formula & system & method & remark & result \\
\hline
a-Si$_{3}$N$_{4}$ with 4.3 NH$_{2}$/nm² and 4.3 NH/nm² & reaction N-H* + HfCl4 → N-HfCl3* + HCl at a full inhibitor layer of (3-aminopropyl)triethoxysilane (bound by APTES → SiC9H22NO3* + H*; 1.7 per nm²), less one molecule per cell,, 1.16 nm² surface unit cell, gas-phase pressure of 10 Pa & transition-state theory on ωB97M-V//r²SCAN+rVV10 & not checked against measurements; an unconfirmed saddle; its edge-sharing tetrahedra may be unusually reactive; one patch of a glass that a learned potential made; the slab has a lower form; with estimated vibrations & Arrhenius activation energy of the surface reaction starting from the adsorbed state at 250 °C 0.74 eV; log k (base 10, k in s⁻¹) for the surface reaction from the adsorbed state at 250 °C 6.0; log10 of the rate constant of the reverse reaction in s⁻¹ at 250 °C 12.4; log10 of the reactive sticking coefficient at 250 °C 0.0 \\
clean W(110) & reaction Mo(PhEt)2 → C16H19Mo* + H* (by C-H scission; Mo(PhEt)2 = bis(ethylbenzene)molybdenum) at a full inhibitor layer of pyridine (bound by pyridine → C5H4N* + ½ H2; 4.7 per nm²), less one molecule per cell,, 1.48 nm² supercell & optB88-vdW//r²SCAN+rVV10 & not checked against measurements; a higher saddle may lie on the way; a spectator ligand has slipped on or left its metal; a structure isn't fully relaxed; other bonds change too; the inhibitors move aside, over an unknown barrier & energy of the transition state with respect to the separated reactants 0.08 eV; change in transition-state energy due to the inhibitor (inhibited − uninhibited, most favorable site on each) 2.96 eV \\